Simulation summary

* SiH2N(C(CH3)(NCH3))(CH3)* → SiHN(C(CH3)(NCH3))(CH3)* + H* on the Ru/Si-terminated (110) surface of CsCl-type RuSi: rev-vdW-DF2 Si-H distance in the transition state (breaking bond) 3.58 Å, magnitude of the transition state's imaginary frequency (rigid slab) 473 cm-1, net Bader charge on the adsorbate in the transition state -0.13 e, zero-point correction to the forward barrier -0.09 eV
* reaction SiH4* + Cl* → SiH3* + HCl* on Si-terminated C54-TiSi2(111) precovered with 7.3 Cl per nm², surface cell area 1.36 nm²: rev-vdW-DF2 (remark: the layer has a lower arrangement that the search missed; the surface itself rearranges; the layer rearranges into a higher form than its reference, and a lower one may exist; may include a further rebuilding of the surface; a lower path may have been missed) Si-H distance in the transition state (breaking bond) 1.98 Å, H-Cl distance in the transition state (forming bond) 1.53 Å, magnitude of the transition state's imaginary frequency (rigid slab) 737 cm-1, net Bader charge on the adsorbate in the transition state -0.28 e, zero-point correction to the forward barrier -0.10 eV